Computed values

GFN1-xTB (tight binding) run on In₃Al₂P₅ (R3m), -3% biaxial strain in the (11-20) plane finished: energy relative to the unstrained structure = 16.56 meV/atom, average in-plane stress (σ_xx + σ_yy)/2 (tensile > 0) = -3.621 GPa
PET-MAD-S 1.6 (machine-learned potential) run on chalcopyrite zinc tin antimonide, +1.6% uniaxial strain along [110] finished: energy relative to the unstrained structure = 1.373 meV/atom, σ_uniaxial (tensile > 0) = 0.940 GPa